DFT results

Mn/V(110), single adatom at a close-packed step / r2SCAN+rVV10 (remark: this method missed its lab check on barriers; functionals disagree on its spin) / hop barrier for an adatom attached at the step's foot, moving along the step: 0.193 eV / step-edge (Ehrlich–Schwoebel) barrier for interlayer hopping, descent saddle minus terrace saddle: 1.067 eV / saddle-point energy for step descent by exchange relative to the terrace-diffusion saddle point: 0.517 eV
C [Fd-3m], N on C's site, net spin 1 μB at charge 0 and 0 μB at charge -1 / HISS (remark: such values missed their lab check) / E_em^vert (e⁻ capture, initial q = 0): 0.54 eV / vertical photoionization energy for electron emission from charge state -1: 1.26 eV / vertical emission energy for radiative capture of a hole by the defect in charge state -1: 4.76 eV / vertical photoionisation energy for hole release from charge state 0: 5.48 eV
titanium nitride [Fm-3m, #225], B step (close-packed, with a triangular microfacet) on the Ti-ended (111) surface, unreconstructed, one layer high, from the vicinal (331) surface with terraces 6.0 Å wide, lowest-energy edge termination in PBEsol at midway chemical potentials, whose least coordinated atom is Ti with 3 neighbours, with 0.67 more N atoms per period than the crystal and its terraces would have / LDA on rescaled PBEsol geometries (remark: such dipoles came out smaller than the few measured ones) / dipole moment per step-edge period μ_step (positive for a work function decrease): 0.406 D
diamond cubic silicon, substitutional Te impurity (Te_Si), neutral, 1e20 defects/cm³ / HSE06 (partly with r2SCAN force constants) + T-matrix and Boltzmann transport (remark: the same calculation in r2SCAN missed its lab check; rough, as its electronic state depends on the k-points; the force constants are rough) / mean inverse phonon lifetime at 1 THz from the defect mass difference alone: 0.39 ns⁻¹ / mean inverse phonon lifetime at 1.5 THz from the defect mass difference alone: 2.8 ns⁻¹ / mean inverse phonon lifetime at 2 THz from the defect mass difference alone: 16 ns⁻¹ / mean inverse phonon lifetime at 3 THz from the defect mass difference alone: 330 ns⁻¹ / mean inverse phonon lifetime at 4 THz from the defect mass difference alone: 87 ns⁻¹ / mean inverse phonon lifetime at 6 THz from the defect mass difference alone: 63 ns⁻¹
Ge(100)(2×1) with two H atoms per dimer (one on each Ge), etch step (*Ge)2GeCl2 → the surface without it + GeCl2(g) (GeCl2 leaving; once the site has reacted with 1 HCl), 1.28 nm² cell / HSE06-D3(BJ)//r2SCAN+rVV10 with a ωB97M-V cluster correction (remark: r2SCAN+rVV10 missed its lab check on desorption) / reaction energy (products separated): 2.89 eV / desorption energy E_des of the volatile product: 0.73 eV
gas-phase dissociative electron attachment e⁻ + YH(OiPr)2 → Y(OiPr)2⁻ + H / B2GP-PLYP-D3(BJ)//ωB97X-D3(BJ) (remark: not checked against measurements) / thermodynamic threshold (T = 0 K): 2.03 eV
bare Ir(111), surface Ir atom (bonded to H and 9 Ir, and to C of the adsorbate; 0.3 Å above the adsorbate-free surface's top heavy atom) beside the adsorbed product of the step C5H5* → C5H4* + H* (earlier: Cp is adsorbed alone), coverage 0.98 per nm² / RPBE ΔSCF on r2SCAN+rVV10 geometries (remark: its lab check passed, but had no case like this; the product may have lower forms) / Ir 4f7/2 binding energy (referenced to the Fermi level, calibrated to one measured line): 60.59 eV / binding energy offset of the iridium 4f7/2 photoemission peak from the substrate's own peak: -0.22 eV
the aqueous equilibrium [Hg(CH3N5)(OH)(H2O)2]⁺ ⇌ [Hg(CH2N5)(OH)(H2O)] + H2O + H⁺, ligand, in any protonation state: 5-aminotetrazolate / ωB97M-V/SMD//B3LYP-D4 with no outer waters and a literature proton hydration energy (remark: this method missed its lab check; the method's mean absolute error on like measurements is 4.1 log units) / acidity constant pK_a at 25 °C: -1.2 / standard-state reaction Gibbs free energy (25 °C): -6.7 kJ/mol
CH3OH* → CH2OH* + H* on Mo(321) precovered with 1.2 C6H6/nm², 1.67 nm² cell / rev-vdW-DF2 / length of the breaking C-H bond in the transition state: 1.47 Å / ν_imag of the transition state (magnitude, slab frozen): 1014 cm⁻¹ / Q_ads^TS (Bader, net): -0.39 e / ΔZPE‡ (forward): -0.17 eV
HfSiO4 [I41/amd], B on Si's site next to Y on Hf's site, in its lowest form at each charge / DFT-HSE06 (remark: the supercell may bias an open shell's anisotropy; not checked against measurements) / ΔE^f (q = -1, E_F = E_v, hydrostatic, ΔV/V_0 = -1.5%): 53 meV / ΔE_form (-2% biaxial strain, (001) plane, q = -1, E_F at VBM): 66 meV / change in defect formation energy at -1% strain under uniaxial stress along [100] for charge state -1, most favorable orientation, Fermi level at the VBM: 14 meV
Zr-O bond breaking by H2O, with assistance from NH3, in the water-solvated Zr(OH)3-OZr(OH)3 cluster model of ZrO2, 3 further explicit waters, etchant at 1 mol/L, hydrolysis / PBE0-D3(BJ)/SMD//B3LYP-D4 (remark: this method missed its lab check; in ωB97M-V/SMD it lies below a neighboring minimum, so is no barrier from that side; includes the metal's uptake of water; the metal may hold too few waters; forms with a further bridge, which can be much lower, were left out) / transition-state Gibbs energy with respect to the separated reactants (Zr–O scission, 25 °C): -29.1 kJ/mol
dicobalt silicide [Pnma, #62], antisite disorder, long-range order parameter 0.91, where 1 is ordered and 0 random, begun with parallel moments / DFT-PBEsol (remark: any ferromagnetism of this host is weak, and may not be real) / Fermi-level DOS per atom: 0.78 states/(eV atom) / total energy per atom referenced to the perfect lattice: 0.055 eV atom⁻¹